oxygen atom at a regular site near the amorphous HfO2/amorphous In3GaZn2O8 interface, 0.5 Å into the amorphous In3GaZn2O8 from interface 1, total charge +1, reaction: O-H → H on another O, sought towards the channel's middle by r2SCAN (remark: one path at one site in one model; the reactants have a lower arrangement; only H's modes are counted; not checked against measurements) -> ZPE correction to the forward barrier (H) -0.143 eV, ΔE_ZPE‡ (forward, D) -0.102 eV, zero-point contribution to the barrier of the back reaction with hydrogen -0.146 eV, ZPE correction to the reverse activation energy (D) -0.103 eV, reaction ZPE change, products minus reactants, with ¹H 0.002 eV, ZPE(final state) − ZPE(initial state), D isotope 0.002 eV
Si•(O₂Si) dangling bond near the Si(110)/SiO2 boundary, 1.4 Å into the amorphous SiO2 from interface 1, total charge 0, reaction: Si-H + HF → Si-F + H2 by r2SCAN (remark: one path at one site in one model; the products have a lower arrangement; only H's modes are counted; not checked against measurements) -> ZPE correction to the forward barrier (H) -0.136 eV, ΔE_ZPE‡ (forward, D) -0.097 eV, zero-point contribution to the barrier of the back reaction with hydrogen -0.027 eV, ZPE correction to the reverse activation energy (D) -0.019 eV, reaction ZPE change, products minus reactants, with ¹H -0.110 eV, ZPE(final state) − ZPE(initial state), D isotope -0.078 eV
unsaturated bond on a Si atom bonded to three other Si atoms, close to the interface of HfSiO4 on Si(001), 0.5 Å into the Si from interface 2, the lower (001) face of Si against HfSiO4, total charge 0, reaction: Si• + H2 → Si-H + H by r2SCAN (remark: one path at one site in one model; the released atom ends up bonded, not free; an end point may not be fully relaxed; more than one step, with one saddle converged; the path dips below its end; only H's modes are counted; the same calculation in HSE06 missed its lab check) -> ZPE correction to the forward barrier (H) -0.145 eV, ΔE_ZPE‡ (forward, D) -0.103 eV, zero-point contribution to the barrier of the back reaction with hydrogen -0.209 eV, ZPE correction to the reverse activation energy (D) -0.148 eV, reaction ZPE change, products minus reactants, with ¹H 0.064 eV, ZPE(final state) − ZPE(initial state), D isotope 0.045 eV
an O vacancy near the interface of monoclinic HfO2(001) on amorphous SiO2, 5.9 Å into the monoclinic HfO2 from interface 1, total charge +2, reaction: H in the O vacancy + H on a nearby anion → the vacancy + H2 by r2SCAN (remark: one path at one site in one model; the reactants have a lower arrangement; only H's modes are counted, with one too many at the saddle; not checked against measurements) -> ZPE correction to the forward barrier (H) -0.082 eV, ΔE_ZPE‡ (forward, D) -0.058 eV, zero-point contribution to the barrier of the back reaction with hydrogen -0.042 eV, ZPE correction to the reverse activation energy (D) -0.030 eV, reaction ZPE change, products minus reactants, with ¹H -0.040 eV, ZPE(final state) − ZPE(initial state), D isotope -0.028 eV
Si2N2O on Si(001), Si dangling bond (backed by three Si, a centre of the Pb family) near the interface, 0.8 Å into the Si from interface 1, total charge 0, reaction: Si-H + HF → Si-F + H2 by r2SCAN (remark: one path at one site in one model; an end point may not be fully relaxed; only H's modes are counted, with one too many at the saddle; not checked against measurements) -> ZPE correction to the forward barrier (H) -0.126 eV, ΔE_ZPE‡ (forward, D) -0.089 eV, zero-point contribution to the barrier of the back reaction with hydrogen -0.007 eV, ZPE correction to the reverse activation energy (D) -0.005 eV, reaction ZPE change, products minus reactants, with ¹H -0.119 eV, ZPE(final state) − ZPE(initial state), D isotope -0.084 eV
regular Si-Si bond near the SiO2/Si0.75Ge0.25(001) interface with Si0.75Ge0.25 strained to Si, 1.6 Å into the Si0.75Ge0.25 from interface 1, total charge 0, reaction: Si-Si + HCl → Si-Cl + H-Si by r2SCAN (remark: one path at one site in one model; more than one step, with one saddle converged; only H's modes are counted; not checked against measurements) -> ZPE correction to the forward barrier (H) -0.089 eV, ΔE_ZPE‡ (forward, D) -0.063 eV, zero-point contribution to the barrier of the back reaction with hydrogen -0.094 eV, ZPE correction to the reverse activation energy (D) -0.067 eV, reaction ZPE change, products minus reactants, with ¹H 0.006 eV, ZPE(final state) − ZPE(initial state), D isotope 0.004 eV
near-interfacial V_O in an amorphous HfO2/In2O3 bilayer, both layers amorphous, 1.7 Å into the amorphous HfO2 from interface 2, total charge +1, reaction: H in the O vacancy → the vacancy + H on a nearby anion by r2SCAN (remark: one path at one site in one model; may include a change elsewhere in the stack; the products have a lower arrangement; only H's modes are counted; not checked against measurements) -> ZPE correction to the forward barrier (H) -0.080 eV, ΔE_ZPE‡ (forward, D) -0.056 eV, zero-point contribution to the barrier of the back reaction with hydrogen -0.174 eV, ZPE correction to the reverse activation energy (D) -0.123 eV, reaction ZPE change, products minus reactants, with ¹H 0.095 eV, ZPE(final state) − ZPE(initial state), D isotope 0.067 eV
near-interfacial V_O in an amorphous Al2O3/In3GaZn2O8 bilayer, both layers amorphous, 0.4 Å into the amorphous In3GaZn2O8 from interface 1, total charge +1, reaction: H in the O vacancy → the vacancy + H on a nearby anion by r2SCAN (remark: one path at one site in one model; only H's modes are counted; not checked against measurements) -> ZPE correction to the forward barrier (H) -0.073 eV, ΔE_ZPE‡ (forward, D) -0.052 eV, zero-point contribution to the barrier of the back reaction with hydrogen -0.181 eV, ZPE correction to the reverse activation energy (D) -0.128 eV, reaction ZPE change, products minus reactants, with ¹H 0.107 eV, ZPE(final state) − ZPE(initial state), D isotope 0.076 eV
near-interfacial V_O in an amorphous Al2O3/InGaZnO4 bilayer, both layers amorphous, 1.4 Å into the amorphous Al2O3 from interface 2, total charge 0, reaction: the O vacancy + H2 → 2 H on its cations by r2SCAN (remark: one path at one site in one model; only H's modes are counted; not checked against measurements) -> ZPE correction to the forward barrier (H) -0.069 eV, ΔE_ZPE‡ (forward, D) -0.049 eV, zero-point contribution to the barrier of the back reaction with hydrogen -0.060 eV, ZPE correction to the reverse activation energy (D) -0.043 eV, reaction ZPE change, products minus reactants, with ¹H -0.009 eV, ZPE(final state) − ZPE(initial state), D isotope -0.006 eV
trivalent silicon defect (neighbors: 2 Ge + 1 Si) near the interface of Si-lattice-matched strained Si0.75Ge0.25(001) with a HfO2-on-SiO2 dielectric, 0.6 Å into the Si0.75Ge0.25 from interface 4, the lower (001) face of Si0.75Ge0.25 against SiO2, total charge -1, reaction: Si-H → H in one of that atom's back bonds by r2SCAN (remark: one path at one site in one model; the bonds that change differ from those named; only H's modes are counted; the same calculation in HSE06 missed its lab check) -> ZPE correction to the forward barrier (H) -0.055 eV, ΔE_ZPE‡ (forward, D) -0.039 eV, zero-point contribution to the barrier of the back reaction with hydrogen -0.053 eV, ZPE correction to the reverse activation energy (D) -0.038 eV, reaction ZPE change, products minus reactants, with ¹H -0.002 eV, ZPE(final state) − ZPE(initial state), D isotope -0.001 eV
unsaturated bond on a Ge atom bonded to three other Ge atoms, close to the interface of Al2O3 on Ge(001), 0.7 Å into the Ge from interface 1, the upper (001) face of Ge against Al2O3, total charge +1, reaction: among the atoms of Ge-H + H in a bond of the channel, a step that breaks Ge-Ge, Ge-H, Ge-O and Ge-H and forms Ge-Ge, Ge-O and O-H by r2SCAN (remark: one path at one site in one model; a more direct path may be much lower; the start is hardly a minimum; more than one step, with one saddle converged; only H's modes are counted, with one too many at the saddle; not checked against measurements) -> ZPE correction to the forward barrier (H) -0.015 eV, ΔE_ZPE‡ (forward, D) -0.011 eV, zero-point contribution to the barrier of the back reaction with hydrogen -0.131 eV, ZPE correction to the reverse activation energy (D) -0.093 eV, reaction ZPE change, products minus reactants, with ¹H 0.116 eV, ZPE(final state) − ZPE(initial state), D isotope 0.082 eV
near-interfacial V_O in an amorphous Al2O3/InGa3Zn2O8 bilayer, both layers amorphous, 4.9 Å into the amorphous InGa3Zn2O8 from interface 1, total charge +1, reaction: H in the O vacancy → the vacancy + H on a nearby anion by r2SCAN (remark: one path at one site in one model; only H's modes are counted; not checked against measurements) -> ZPE correction to the forward barrier (H) -0.065 eV, ΔE_ZPE‡ (forward, D) -0.046 eV, zero-point contribution to the barrier of the back reaction with hydrogen -0.212 eV, ZPE correction to the reverse activation energy (D) -0.150 eV, reaction ZPE change, products minus reactants, with ¹H 0.147 eV, ZPE(final state) − ZPE(initial state), D isotope 0.104 eV
Si dangling bond bonded to two C atoms and one N atom near the interface between nitrided SiO2 and 4H-SiC(11-20), 0.6 Å into the 4H-SiC from interface 2, total charge +1, reaction: Si-H + H on an anion → bare Si + H2 by r2SCAN (remark: one path at one site in one model; the reactants have a lower arrangement; only H's modes are counted; the same calculation in HSE06 missed its lab check) -> ZPE correction to the forward barrier (H) -0.165 eV, ΔE_ZPE‡ (forward, D) -0.117 eV, zero-point contribution to the barrier of the back reaction with hydrogen -0.025 eV, ZPE correction to the reverse activation energy (D) -0.018 eV, reaction ZPE change, products minus reactants, with ¹H -0.140 eV, ZPE(final state) − ZPE(initial state), D isotope -0.099 eV
near-interfacial V_O in an amorphous HfO2/InGaZn4O7 bilayer, both layers amorphous, 6.7 Å into the amorphous InGaZn4O7 from interface 1, total charge +2, reaction: H in the O vacancy + H on a nearby anion → the vacancy + H2 by r2SCAN (remark: one path at one site in one model; an end point may not be fully relaxed; may include a change elsewhere in the stack; the reactants have a lower arrangement; only H's modes are counted, with one too many at the saddle; not checked against measurements) -> ZPE correction to the forward barrier (H) -0.109 eV, ΔE_ZPE‡ (forward, D) -0.077 eV, zero-point contribution to the barrier of the back reaction with hydrogen -0.022 eV, ZPE correction to the reverse activation energy (D) -0.016 eV, reaction ZPE change, products minus reactants, with ¹H -0.087 eV, ZPE(final state) − ZPE(initial state), D isotope -0.062 eV
Si dangling bond back-bonded to two Si and one O near the HfO2/Si(001) interface, 0.4 Å into the Si from interface 1, the upper (001) face of Si against HfO2, total charge 0, reaction: Si• + H2 → Si-H + H by r2SCAN (remark: one path at one site in one model; the released atom ends up bonded, not free; only H's modes are counted, with one too many at the saddle; the same calculation in HSE06 missed its lab check) -> ZPE correction to the forward barrier (H) -0.125 eV, ΔE_ZPE‡ (forward, D) -0.089 eV, zero-point contribution to the barrier of the back reaction with hydrogen -0.165 eV, ZPE correction to the reverse activation energy (D) -0.117 eV, reaction ZPE change, products minus reactants, with ¹H 0.040 eV, ZPE(final state) − ZPE(initial state), D isotope 0.028 eV
N dangling bond (backed by two Si) near the interface of Si3N4 on the polar faces of GaN, 1.8 Å into the amorphous Si3N4 from interface 2, the N face, (000-1), of GaN against Si3N4, total charge 0, reaction: N-H → bare N + H on a nearby anion by r2SCAN (remark: one path at one site in one model; only H's modes are counted; not checked against measurements) -> ZPE correction to the forward barrier (H) -0.139 eV, ΔE_ZPE‡ (forward, D) -0.098 eV, zero-point contribution to the barrier of the back reaction with hydrogen -0.156 eV, ZPE correction to the reverse activation energy (D) -0.110 eV, reaction ZPE change, products minus reactants, with ¹H 0.016 eV, ZPE(final state) − ZPE(initial state), D isotope 0.012 eV
N dangling bond (backed by two Si) near the interface of Si3N4 on the polar faces of Al0.25Ga0.75N, 5.2 Å into the amorphous Si3N4 from interface 1, the metal face, (0001), of Al0.25Ga0.75N against Si3N4, total charge +1, reaction: N-H + H on an anion → bare N + H2 by r2SCAN (remark: one path at one site in one model; the bonds that change differ from those named; a lower spin state wasn't relaxed; only H's modes are counted; not checked against measurements) -> ZPE correction to the forward barrier (H) -0.322 eV, ΔE_ZPE‡ (forward, D) -0.228 eV, zero-point contribution to the barrier of the back reaction with hydrogen -0.062 eV, ZPE correction to the reverse activation energy (D) -0.044 eV, reaction ZPE change, products minus reactants, with ¹H -0.261 eV, ZPE(final state) − ZPE(initial state), D isotope -0.184 eV
As dangling bond, one As, one Ga and one In backbond, near the Al2O3/In0.5Ga0.5As(001) interface with As-terminated In0.5Ga0.5As, 1.3 Å into the In0.5Ga0.5As from interface 1, the upper As-terminated (001) face of In0.5Ga0.5As against Al2O3, total charge 0, reaction: As• + HF → As-F + H by r2SCAN (remark: one path at one site in one model; the released atom ends up bonded, not free; an end point may not be fully relaxed; may include a change elsewhere in the stack; more than one step, with one saddle converged; the path dips below its start; only H's modes are counted, with one too many at the saddle; not checked against measurements) -> ZPE correction to the forward barrier (H) -0.053 eV, ΔE_ZPE‡ (forward, D) -0.038 eV, zero-point contribution to the barrier of the back reaction with hydrogen 0.019 eV, ZPE correction to the reverse activation energy (D) 0.013 eV, reaction ZPE change, products minus reactants, with ¹H -0.072 eV, ZPE(final state) − ZPE(initial state), D isotope -0.051 eV
near-interfacial V_O in an amorphous Al2O3/InGaZn4O7 bilayer, both layers amorphous, 6.7 Å into the amorphous InGaZn4O7 from interface 2, total charge 0, reaction: the O vacancy + H2 → 2 H on its cations by r2SCAN (remark: one path at one site in one model; the products have a lower arrangement; only H's modes are counted; not checked against measurements) -> ZPE correction to the forward barrier (H) -0.143 eV, ΔE_ZPE‡ (forward, D) -0.101 eV, zero-point contribution to the barrier of the back reaction with hydrogen -0.084 eV, ZPE correction to the reverse activation energy (D) -0.059 eV, reaction ZPE change, products minus reactants, with ¹H -0.059 eV, ZPE(final state) − ZPE(initial state), D isotope -0.042 eV
an O vacancy near the interface of amorphous HfO2 on amorphous InGa3Zn2O8, 2.0 Å into the amorphous HfO2 from interface 2, total charge +1, reaction: H in the O vacancy → the vacancy + H on a nearby anion by r2SCAN (remark: one path at one site in one model; may include a change elsewhere in the stack; the products have a lower arrangement; only H's modes are counted; not checked against measurements) -> ZPE correction to the forward barrier (H) -0.066 eV, ΔE_ZPE‡ (forward, D) -0.047 eV, zero-point contribution to the barrier of the back reaction with hydrogen -0.173 eV, ZPE correction to the reverse activation energy (D) -0.122 eV, reaction ZPE change, products minus reactants, with ¹H 0.107 eV, ZPE(final state) − ZPE(initial state), D isotope 0.075 eV
O vacancy near the interface between amorphous Al2O3 and bixbyite In2O3(001), Al2O3 on top, 4.7 Å into the bixbyite In2O3 from interface 1, total charge +2, reaction: H in the O vacancy + H on a nearby anion → the vacancy + H2 by r2SCAN (remark: one path at one site in one model; the H2 is bound to the site; the end is hardly a minimum; only H's modes are counted, with one too many at the saddle; not checked against measurements) -> ZPE correction to the forward barrier (H) -0.093 eV, ΔE_ZPE‡ (forward, D) -0.066 eV, zero-point contribution to the barrier of the back reaction with hydrogen -0.047 eV, ZPE correction to the reverse activation energy (D) -0.033 eV, reaction ZPE change, products minus reactants, with ¹H -0.045 eV, ZPE(final state) − ZPE(initial state), D isotope -0.032 eV
N dangling bond (backed by three Ga) near the interface of SiO2 on the polar faces of Al0.25Ga0.75N, 1.0 Å into the Al0.25Ga0.75N from interface 2, the N face, (000-1), of Al0.25Ga0.75N against SiO2, total charge +1, reaction: N-H + H on an anion → bare N + H2 by r2SCAN (remark: one path at one site in one model; only H's modes are counted; not checked against measurements) -> ZPE correction to the forward barrier (H) -0.251 eV, ΔE_ZPE‡ (forward, D) -0.178 eV, zero-point contribution to the barrier of the back reaction with hydrogen -0.058 eV, ZPE correction to the reverse activation energy (D) -0.041 eV, reaction ZPE change, products minus reactants, with ¹H -0.193 eV, ZPE(final state) − ZPE(initial state), D isotope -0.137 eV
an O vacancy near the interface of amorphous HfO2 on monolayer MoS2, 1.1 Å into the amorphous HfO2 from interface 1, total charge +1, reaction: H in the O vacancy → the vacancy + H on a nearby anion by r2SCAN+rVV10 (remark: one path at one site in one model; may include a change elsewhere in the stack; the end is hardly a minimum; only H's modes are counted, with one too many at the saddle; not checked against measurements) -> ZPE correction to the forward barrier (H) -0.039 eV, ΔE_ZPE‡ (forward, D) -0.027 eV, zero-point contribution to the barrier of the back reaction with hydrogen -0.031 eV, ZPE correction to the reverse activation energy (D) -0.022 eV, reaction ZPE change, products minus reactants, with ¹H -0.008 eV, ZPE(final state) − ZPE(initial state), D isotope -0.005 eV
regular O atom near the interface of amorphous Al2O3 on β-Ga2O3(-201), 1.1 Å into the amorphous Al2O3 from interface 1, total charge +1, reaction: O-H → H on another O, sought towards the channel's middle by r2SCAN (remark: one path at one site in one model; the start is hardly a minimum; the end is hardly a minimum; only H's modes are counted, with one too many at the saddle; not checked against measurements) -> ZPE correction to the forward barrier (H) -0.069 eV, ΔE_ZPE‡ (forward, D) -0.049 eV, zero-point contribution to the barrier of the back reaction with hydrogen -0.078 eV, ZPE correction to the reverse activation energy (D) -0.055 eV, reaction ZPE change, products minus reactants, with ¹H 0.009 eV, ZPE(final state) − ZPE(initial state), D isotope 0.006 eV